DFT results

| Formula | Space group | Case | Method | Result |
|---|---|---|---|---|
| BiMnO₂S | P4mm, no. 99 | using the BiCoO₂S cell parameters | r2SCAN+rVV10 | magnetic moment 0.8 μB per atom |
| iridium nickel silicide (IrNiSi₂) | Pmm2, no. 25 | (001)-plane biaxial strain: +1% | PBEsol | cell parameter a 2.935 Å; unit cell dimension b 3.505 Å; lattice parameter c 4.896 Å; density 10.12 g/cm3; mean NN distance 2.359 Å; shortest center-to-vertex distance in the Ni coordination polyhedron 2.297 Å |
| zirconium tantalum niobium nitride (Zr₂Ta₃NbN₆) | P-6m2, no. 187 | - | SevenNet-l3i5 (machine-learned potential) | K0 292 GPa |
| CsFe₄O₅F | C2/m, no. 12 | - | PBE+U | cell parameter a 5.696 Å; unit cell dimension b 5.714 Å; lattice parameter c 8.789 Å; lattice parameter β (conventional cell) 90.20 ° |